Computed values

Compound  Space group  Functional  Result  observed
In2La6NO  Fm-3m  r²SCAN  theoretical density 6.80 g/cc; formation energy with respect to competing phases -16 meV atom⁻¹; cohesive energy per atom 4.93 eV per atom; total density of states (TDOS) at E_F 0.40 per eV per atom  -
InSSeTl  P6_3mc  r²SCAN+rVV10  theoretical density 7.11 g/cc; formation energy with respect to competing phases 17 meV atom⁻¹; cohesive energy per atom 3.37 eV per atom  -
Cs2Se4W  Fd-3m  r²SCAN  theoretical density 4.39 g/cc; formation energy with respect to competing phases 182 meV atom⁻¹; cohesive energy per atom 3.66 eV per atom  -
Ba2Sb  Pnma  r²SCAN+rVV10  theoretical density 5.28 g/cc; formation energy with respect to competing phases 26 meV atom⁻¹; cohesive energy per atom 3.51 eV per atom; total density of states (TDOS) at E_F 0.08 per eV per atom  Ba2Sb (La2Sb type, I4/mmm): density 5.23 g/cm³ (X-ray diffraction)
F4MnRb  P2_1/c  PBE  theoretical density 3.63 g/cc; formation energy with respect to competing phases -9 meV atom⁻¹; cohesive energy per atom 4.19 eV per atom  -
RbGeI3  Pna21  r²SCAN+rVV10  theoretical density 4.40 g/cc; formation energy with respect to competing phases 9 meV atom⁻¹; cohesive energy per atom 2.73 eV per atom  -
BaO2  Cmcm  r²SCAN+rVV10  theoretical density 5.68 g/cc; formation energy with respect to competing phases 70 meV atom⁻¹; cohesive energy per atom 4.74 eV per atom  BaO2 (tetragonal, I4/mmm): density 5.43 g/cm³
Br6K3Lu  P2_1/c  r²SCAN+rVV10  theoretical density 3.78 g/cc; formation energy with respect to competing phases 6 meV atom⁻¹; cohesive energy per atom 3.67 eV per atom  -
AuGe2LiY  I-4m2  r²SCAN  theoretical density 7.87 g/cc; formation energy with respect to competing phases -15 meV atom⁻¹; cohesive energy per atom 4.08 eV per atom; total density of states (TDOS) at E_F 0.21 per eV per atom  -
Se2SnTa  P6_3/mmc  r²SCAN+rVV10  theoretical density 8.17 g/cc; formation energy with respect to competing phases 4 meV atom⁻¹; cohesive energy per atom 5.00 eV per atom; total density of states (TDOS) at E_F 0.29 per eV per atom  -
AsLa2P2  P4/nmm  rev-vdW-DF2  theoretical density 5.54 g/cc; total density of states (TDOS) at E_F 0.531 per eV per atom  -
BiKO2  P2/c  r²SCAN  theoretical density 6.21 g/cc; formation energy with respect to competing phases 65 meV atom⁻¹; cohesive energy per atom 3.63 eV per atom  -
Br4I2K2Pd  I4/mmm  r²SCAN+rVV10  theoretical density 4.30 g/cc; formation energy with respect to competing phases 33 meV atom⁻¹; cohesive energy per atom 2.69 eV per atom  -
Ga2Si2O7  C2/m  r²SCAN  theoretical density 4.47 g/cc; formation energy with respect to competing phases 60 meV atom⁻¹; cohesive energy per atom 5.71 eV per atom  -
ErF5Zn  C2/c  r²SCAN  theoretical density 5.47 g/cc; formation energy with respect to competing phases 62 meV atom⁻¹  -
Tl2SnS3  P21/m  r²SCAN+rVV10  theoretical density 6.80 g/cc; formation energy with respect to competing phases 9 meV atom⁻¹; cohesive energy per atom 3.41 eV per atom  Tl2SnS3 (monoclinic, C2/m): density 6.34 g/cm³
Al4Ni15Sb  P4/mmm  r²SCAN  theoretical density 8.17 g/cc; formation energy with respect to competing phases 7 meV atom⁻¹; cohesive energy per atom 4.69 eV per atom; total density of states (TDOS) at E_F 0.53 per eV per atom  -
Ni3Ti  R-3m  r²SCAN  theoretical density 8.16 g/cc; cohesive energy per atom 5.12 eV per atom; total density of states (TDOS) at E_F 0.24 per eV per atom  -
N2ScTi  R-3m  r²SCAN  theoretical density 4.87 g/cc; formation energy with respect to competing phases -4 meV atom⁻¹; cohesive energy per atom 6.64 eV per atom  -
Li2Mn3S4  I-42m  r²SCAN  theoretical density 2.81 g/cc; formation energy with respect to competing phases 23 meV atom⁻¹; cohesive energy per atom 3.97 eV per atom  -
NiCrO3  R3c  r²SCAN+rVV10  theoretical density 5.71 g/cc; formation energy with respect to competing phases 21 meV atom⁻¹; cohesive energy per atom 5.25 eV per atom  -
B3LuO6  Cc  PBE  theoretical density 6.00 g/cc; cohesive energy per atom 6.74 eV per atom  -
K3CrCl5  C2/c  r²SCAN+U+rVV10  theoretical density 2.45 g/cc; formation energy with respect to competing phases 38 meV atom⁻¹  -
AsCd3ISe4  P6_3mc  r²SCAN+D4  theoretical density 5.43 g/cc; formation energy with respect to competing phases 21 meV atom⁻¹  -
N2Ta3  P6_3/mcm  r²SCAN  theoretical density 15.10 g/cc; formation energy with respect to competing phases 284 meV atom⁻¹; cohesive energy per atom 7.57 eV per atom; total density of states (TDOS) at E_F 0.43 per eV per atom  -
BaBiS2Te  Pm  r²SCAN+rVV10  theoretical density 5.76 g/cc; cohesive energy per atom 3.83 eV per atom  -
AgP2S6Tl  C2  r²SCAN+rVV10  theoretical density 4.24 g/cc; cohesive energy per atom 3.39 eV per atom  -
Hf2RuPdSb2  I-42d  PBE  theoretical density 10.54 g/cc; formation energy with respect to competing phases -108 meV atom⁻¹; cohesive energy per atom 5.49 eV per atom  -
Cs2KOF  P-1  r²SCAN  theoretical density 4.02 g/cc; formation energy with respect to competing phases 42 meV atom⁻¹; cohesive energy per atom 2.99 eV per atom  -
RbSr2Br5  I4/mcm  r²SCAN+rVV10  theoretical density 4.27 g/cc; formation energy with respect to competing phases 26 meV atom⁻¹; cohesive energy per atom 3.84 eV per atom  RbSr2Br5 (P21/c): density 4.18 g/cm³ (single crystal, Eu-doped)
Ti4Al3  P6/mmm  r²SCAN  theoretical density 4.00 g/cc; formation energy with respect to competing phases 5 meV atom⁻¹; cohesive energy per atom 4.61 eV per atom; total density of states (TDOS) at E_F 0.51 per eV per atom  -
Mg2P2Zn  P3m1  LAK  theoretical density 3.16 g/cc  -